Calculated properties

* reaction Al(acac)* → Al* + acac* on Al/Ir-terminated IrAl(110), acac: acetylacetonate: optB88-vdW//rev-vdW-DF2 (remark: this method puts whole depositions too far uphill) reaction energy at infinite separation of the adsorbed species 1.55 eV
* amorphous SiO2 with 4.1 OH per nm², reaction O-[C5H13O2Si]* + MoOCl4 → O-MoCl4(O[C5H13O2Si])* at a full inhibitor layer of trimethoxy(propyl)silane (bound by Si(nPr)(OMe)3 + H* → SiC5H13O2* + CH4O; 2.8 per nm²), less one molecule per cell,, 1.45 nm² cell: rev-vdW-DF2//r2SCAN+rVV10 (remark: not checked against measurements; an unconfirmed saddle; one patch of a glass that a learned potential made; the slab has a lower form) transition-state energy referenced to the reactants at infinite separation 1.65 eV, ΔE‡ (from the adsorbed state) 2.51 eV
* a free-standing (100) film of 6 cation layers cut from polar orthorhombic (Pca21) HfO2, polar axis c, 1×2 cell, bare, doped with 1 Ti for Hf per 51 Å² cell, dopants in the outermost cation layer: r2SCAN+rVV10 (remark: not checked against measurements) E_sol (from rutile TiO2, releasing m-HfO2) -0.668 eV per Ti, change in the vacuum level difference across the slab relative to the undoped slab (surface closer to the dopants minus surface farther away) 0.82 eV
* bare CoSi2(111), ending in a Si-Co-Si trilayer, surface Co atom (bonded to 7 Si, and to Si of the adsorbate; 0.4 Å below the adsorbate-free surface's top heavy atom) beside intact adsorbed SiH2(NMe2)2, coverage 0.91 per nm²: r2SCAN on r2SCAN+rVV10 geometries (remark: partly dissociated, with a bond stretched by over 18%) ground-state q_Bader(Co) -1.13 e, Bader charge on Co in the core-hole state, including the charge of the hole -0.85 e
* bixbyite In2O3, H–F defect pair (H_i–F_i), charge 0: r2SCAN (remark: such values missed their lab check) O 1s XPS binding energy shift from the pristine host (initial-state approximation, one atom 0.9 Å away from the defect center) 0.70 eV, O 1s XPS binding energy shift from the pristine host (initial-state approximation, one atom 2.6 Å away from the defect center) -0.11 eV, O 1s XPS binding energy shift from the pristine host (initial-state approximation, one atom 2.9 Å away from the defect center) -0.08 eV, O 1s XPS binding energy shift from the pristine host (initial-state approximation, one atom 3.1 Å away from the defect center) 0.25 eV, O 1s XPS binding energy shift from the pristine host (initial-state approximation, one atom 3.2 Å away from the defect center) -0.32 eV, O 1s XPS binding energy shift from the pristine host (initial-state approximation, one atom 3.3 Å away from the defect center) 0.37 eV
* gas-phase reaction CH3NNH → CH3NN + H: r2SCAN+rVV10//PBE0-D3(BJ) (remark: not checked against measurements) ΔH_rxn at 298 K 256.1 kJ mol⁻¹
* the reaction SiClCH3* → CH3* + SiCl* on Si-terminated C49-TiSi2(021) (axes a < c < b): optB88-vdW//rev-vdW-DF2 (remark: not checked against measurements) reaction energy at infinite separation of the adsorbed species -0.32 eV
* gaseous Cr(PF3)2⁺, sextet, cation of: bis(trifluorophosphine)chromium: ωB97X-D3(BJ) energy of zero-point vibrations 0.568 eV
* HCOOH* dissociation into HCO* and OH* on Ru(0001) with 9.8 preadsorbed CO per nm², 1.02 nm² cell: RPBE//rev-vdW-DF2 (remark: the barrier may be too high, as the path starts above the reactants' lowest state; any barrier to entering the layer is left out) Ea,app (from the gas-phase reactant) 1.50 eV
* Ta diffusion along the Σ9 (221)[1-10] STGB in fcc Cu: PBEsol (remark: the same calculation in r2SCAN missed its lab check; may depend on the cell's width) barrier to tantalum migration by an interstitial or interstitialcy mechanism along [1-10] 0.72 eV, barrier to tantalum migration by an interstitial or interstitialcy mechanism along [11-4] 1.08 eV
* w-ZnO, (0001) film at +1% biaxial strain, single domain: PBEsol (remark: not checked against measurements) C11 200 GPa, C12 119 GPa, C13 105 GPa, C33 198 GPa, C44 38 GPa
* gaseous BMe3(CO): PBE0-D3(BJ) dipole moment 1.05 D, energy of the highest occupied molecular orbital -8.32 eV, computed ΔE_HOMO-LUMO 7.04 eV, zero point energy 324.1 kJ mol⁻¹, standard molar entropy S°_m(298 K) 355 J/(mol K), harmonic wavenumber of the most intense infrared absorption 2218 1/cm
* CH3-functionalized Si(111) surface with one group bonded to each top-layer Si, band of the Si-C stretch of CH3 bonded to Si (mixed with the motion of the slab's own bonds; 9 modes per cell), 1.2 nm² cell: rev-vdW-DF2 (remark: not checked against measurements) infrared intensity per cell for polarization perpendicular to the surface 22 km/mol
* extra Cu atom in organosilicate glass (SiCOH) with one methyl group to three Si, charge +1, mean over cells' lowest sites: r2SCAN (remark: this method missed its lab check; the glass is a bond-switching model) NN distance around Cu 1.89 Å
* amorphous InGaZnO4 with a low mass density of 5.24 g cm⁻³, O atom (bonded to 1 In and 2 Ga; 3.15 Å from the defect) at interstitial H (charge +1; as a hydroxyl; nearest metals Ga at 2.4 Å, Zn at 2.4 Å, In at 3.1 Å, Ga at 3.3 Å and Ga at 3.3 Å): r2SCAN (remark: such values missed their lab check; a learned potential made the glass) ¹⁷O quadrupole coupling constant (C_Q) 5.33 MHz, quadrupolar asymmetry parameter ηQ 0.35
* alpha-Al2O3, N–C defect pair (N_O–C_Al), charge +1, spin 1/2, about C1 symmetry, nucleus: C with 2 O at 1.31 Å and 1 N at 1.33 Å, part of the defect, 1.33 Å from the atom with the most spin: DD-PBE0 on HSE06 geometries (remark: this charge is never the stable one) A_iso(¹³C) -29.0 MHz, axial component b of the carbon-13 hyperfine tensor (A∥ = a + 2b) 2.35 MHz, local spin population from Voronoi analysis 0.009 electrons